DFT results

According to GGA-PBEsol, neutral H_i in GaAl7P7As (space group Cm) (supercell size: 32 atoms) has a calculated widest gap near the Fermi level of 0.700 eV and a calculated gap between filled and empty levels of 0.000 eV.

At the HSE12 level, the Cu8Si(100) surface (space group I4/mmm) (film 15.0 angstroms in thickness) (remark: doubtful: it includes the strain energy of another functional's geometry) shows a surface energy of 1.46 J/m2.

At the GGA-PBEsol level, Ga substituting for Ge in Zr4Ni7Ge6 (space group Im-3m) (1 in 12) shows a substitution energy of 0.22 eV.

According to r²SCAN, Bi_Te (next to 1 Ag and 2 In) in AgIn4AlTe8 (space group P-42m) (substituted fraction x = 1/16) (remark: doubtful) has a net spin moment of the cell of 0.333 μB and a largest spin moment on one atom of 0.112 μB.

At the PET-MAD-S 1.6 (machine-learned potential) level, S_F (2-fold site) in PdAgF4 (space group C2/c) (substituted fraction x = 1/16) shows a substitution energy of 1.30 eV.

According to GGA-PBEsol, LiSc2BiO6 (space group R3) has a mean electronic relative permittivity of 5.112 and a long-wavelength refractive index (mean over directions) of 2.261.

According to PET-MAD-S 1.6 (machine-learned potential), Cs_K in KAuBr6 (space group P-1) (substituted fraction x = 1/4) has a substitution energy of -0.23 eV.

As measured, undoped ZnTiO3 (R-3) has a band gap of 3.1 eV. At the DD-r²SCANH level, Cr_Zn in LiNbO3-type zinc metatitanate (space group R3c) (substituted fraction x = 1/8) shows a calculated widest gap near the Fermi level of 3.698 eV, a calculated gap between filled and empty levels of 0.000 eV, a net spin moment of the cell of 4 μB and a largest spin moment on one atom of 2.704 μB.